First-principles data

formula; space group; system; measured; theory; remark; result
SnGeSeTe; #160; +1.5% isotropic strain within the (0001) plane; -; DFT (r2SCAN); -; calculated lowest direct band-gap energy E_dir 0.579 eV
MoTiWS6; #156; -; -; DFT (LDA); -; calculated energy band gap 0.00 eV
HfGeAs; #129; -; -; DFT (LDA); doubtful: it includes the strain energy of another functional's geometry; formation energy -0.74 eV per atom
Hg3Te2Cl2; #199; -; band gap = 3.0 eV; DFT (r2SCAN); -; calculated energy band gap 2.28 eV